At the DFT-r2SCAN level, Zr6C3ON2 in C2/m shows an imaginary part of the interband dielectric function at 3 eV of 4.5 and an imaginary part of the interband dielectric function at 5 eV of 7.5. According to DFT-r2SCAN, HfNbRu2 in Pmma has a total spin moment M_spin with spin–orbit coupling (SOC) of 0.28 μB per formula unit. At the r2SCAN+rVV10 level, Rb3ScPu2S6 in C2/m shows a Pu-site μ_spin magnitude (incl. SOC) of 4.54 Bohr magnetons. According to DFT-r2SCAN, Ca2HfIr4Ge3 in P-4m2 has a ρλ product along the least favorable axis of 54.2 ×10⁻¹⁶ Ω m². At the DFT-r2SCAN level, La6In2O in Fm-3m shows a cell volume per atom of 30.1 Å³ per atom. At the r2SCAN+rVV10 level, Cs3TmY2Te6 in C2/m shows a formation energy from the elements of -1.66 eV atom⁻¹. At the r2SCAN+rVV10 level, C10H10Br6CuN2 in P-1 shows a net spin moment of 0.03 μ_B/atom. According to DFT-r2SCAN, VCrPd14 in P4/mmm has a formation energy from the elements of -0.13 eV atom⁻¹. At the DFT-r2SCAN level, SrSn3 in P4mm shows a σ_abs/V for a small spherical nanoparticle in water at λ = 400–700 nm of 13 μm²/μm³ and a σ_abs/V for a small spherical nanoparticle in water at λ = 700–1350 nm of 3.0 μm²/μm³. At the r2SCAN+rVV10 level, C20H13NO2 in P21 shows a nearest-neighbour bond length d(C–H) of 1.08 angstrom, a nearest-neighbour bond length d(C–N) of 1.16 angstrom, a nearest-neighbour bond length d(C–O) of 1.21 angstrom and a nearest-neighbour C–C distance of 1.37 angstrom. According to r2SCAN+rVV10, PtBr in R-3m has an average Bader charge of Pt of 0.22 e and an average Bader charge of Br of -0.22 e. At the DFT-HSE06 level, La2MgAu4Ge3 in P-4m2 shows a calculated E_g of 0.00 eV. At the DFT-r2SCAN level, Ca8Ga2Si in C2/m shows a nearest-neighbour bond length d(Ca–Ga) of 3.03 angstrom and a nearest-neighbour bond length d(Ca–Si) of 3.09 angstrom. At the r2SCAN+rVV10 level, BaPTe3 in P2_1/c shows an electric field gradient (EFG) V_zz at barium nuclei of 2.12 ×10²¹ V/m², an EFG asymmetry parameter η at the Ba site of 0.74, a magnitude of the Ba quadrupole coupling constant of 12.1 MHz, a highest-frequency Ba NQR line of 6.56 MHz, an electric field gradient (EFG) V_zz at phosphorus nuclei of 1.42 ×10²¹ V/m² and an EFG asymmetry parameter η at the P site of 0.13. According to DFT-r2SCAN, Li8P2Se in Immm has a P 3p orbital occupancy per atom of 5.0, a centre of gravity of the occupied P 3p states with respect to the top of the valence band of -1.56 eV, a Se 4p orbital occupancy per atom of 5.3 and a centre of gravity of the occupied Se 4p states with respect to the top of the valence band of -3.23 eV. At the r2SCAN+U shifted to the HSE06 gap level, ZnCoCr4O8 in F-43m shows a direct optical absorption onset E_onset at 10 μm⁻¹ of 4.75 eV, an absorption coefficient at 589 nm from direct transitions of 0.00 per μm and an ideal solar cell efficiency for a 0.5 μm thick absorber with direct absorption only of 0.0 %. According to DFT-r2SCAN, KHC4O4Cl2 in P1 has an average Bader volume of K of 20.4 Å³, an average Bader volume of H of 1.2 Å³, an average Bader volume of C of 6.9 Å³, an average Bader volume of O of 16.6 Å³ and an average Bader volume of Cl of 29.3 Å³. According to DFT-r2SCAN, HfFeB4 in Pbam has a cell volume per atom of 8.6 Å³ per atom. At the DFT-r2SCAN level, NiFe2Se4 in C2/m shows a bulk elastic modulus of 52 GPa. According to r2SCAN+U, BaMgCoF6 in C2/c has an electric field gradient (EFG) V_zz at barium nuclei of -6.95 ×10²¹ V/m², an EFG asymmetry parameter η at the Ba site of 0.02, a magnitude of the Ba quadrupole coupling constant of 39.7 MHz, a highest-frequency Ba NQR line of 19.8 MHz, an electric field gradient (EFG) V_zz at magnesium nuclei of -0.093 ×10²¹ V/m² and an EFG asymmetry parameter η at the Mg site of 0.83. At the r2SCAN+rVV10 level, Sr2NiPt in R3m shows a ρλ product along the least favorable axis of 53.5 ×10⁻¹⁶ Ω m². At the DFT-r2SCAN level, Zr2Mn2Si2C in C2/m shows a bulk elastic modulus of 159 GPa. According to DFT-r2SCAN, Mg2IrPd in P4/mmm has an electric field gradient (EFG) V_zz at magnesium nuclei of 0.25 ×10²¹ V/m², an EFG asymmetry parameter η at the Mg site of 0.00, a magnitude of the Mg quadrupole coupling constant of 1.21 MHz, a highest-frequency Mg NQR line of 0.363 MHz, an electric field gradient (EFG) V_zz at palladium nuclei of -4.01 ×10²¹ V/m² and an EFG asymmetry parameter η at the Pd site of 0.00. At the DFT-HSE06 level, C16H14O4S in P-1 shows a calculated lowest direct bandgap of 3.96 eV and a calculated energy gap including spin-orbit interaction of 3.93 eV. According to DFT-r2SCAN, V2RhPd in P4/mmm has a nearest-neighbour bond length d(V–Pd) of 2.68 angstrom and a nearest-neighbour bond length d(V–Rh) of 2.68 angstrom. According to DFT-r2SCAN, La2GaSbO7 in Imma has a stiffness coefficient c44 of 76.9 GPa, a stiffness coefficient c55 of 88.5 GPa and a stiffness coefficient c66 of 73.4 GPa. According to DFT-r2SCAN, Heusler Ni2HfAl in Fm-3m has a rigidity modulus of 49.9 GPa, an elastic modulus of 137 GPa, a Poisson's ratio σ of 0.37, a ρ_calc of 9.72 g/cm3, a hydrostatic bulk modulus of 174 GPa and a universal anisotropy index A^U of 0.00. At the DFT-r2SCAN level, LaNiIrGa2 in I-4m2 shows a σ_abs/V for a small spherical nanoparticle in water at λ = 400–700 nm of 20 μm²/μm³ and a σ_abs/V for a small spherical nanoparticle in water at λ = 700–1350 nm of 6.1 μm²/μm³. According to r2SCAN+rVV10, Rb3La3HfTe8 in R-3m has an electric field gradient (EFG) V_zz at rubidium nuclei of -3.21 ×10²¹ V/m², an EFG asymmetry parameter η at the Rb site of 0.02, a magnitude of the Rb quadrupole coupling constant of 10.3 MHz, a highest-frequency Rb NQR line of 5.17 MHz, an electric field gradient (EFG) V_zz at lanthanum nuclei of 3.62 ×10²¹ V/m² and an EFG asymmetry parameter η at the La site of 0.03. According to r2SCAN+rVV10, K2AgI3 in Pnma has a bulk elastic modulus of 16 GPa. According to r2SCAN+rVV10, CaMg2Bi2 in P-3m1 has a ΔE(VB1–VB2) of 0.04 eV. According to DFT-r2SCAN, Np2AsON in P3m1 has a cell volume per atom of 17.6 Å³ per atom.